Computed values

PBEsol+U run on zinc metaborate (space group C2/c) (remark: without LO-TO splitting) finished: ω_max(Γ) = 1125 cm⁻¹
SCAN run on HgSr (space group Pm3̄m) (remark: without LO-TO splitting) finished: ω_max(Γ) = 95 cm⁻¹
MEAM (force field) run on D022 Ni₃V, +1.6% uniaxial strain along [001], other dimensions held (remark: without LO-TO splitting) finished: ω_max(Γ) = 414 cm⁻¹
r2SCAN run on Sn₂TiSr₂BaO₉ (space group P3m1) (remark: without LO-TO splitting) finished: ω_max(Γ) = 807 cm⁻¹
LDA run on Zn₂Cu₄Y (space group I4/mmm), +2.25% biaxial strain in the (001) plane (remark: without LO-TO splitting) finished: ω_max(Γ) = 323 cm⁻¹
LDA run on YNaSSe (space group R3m) (remark: without LO-TO splitting) finished: ω_max(Γ) = 266 cm⁻¹
SevenNet-0 (machine-learned potential) run on Ga₂Rh₂Ge (space group P3̄m1) (remark: without LO-TO splitting) finished: ω_max(Γ) = 204 cm⁻¹
PBEsol run on ScPd2Au (space group P4/mmm) (remark: without LO-TO splitting) finished: ω_max(Γ) = 213 cm⁻¹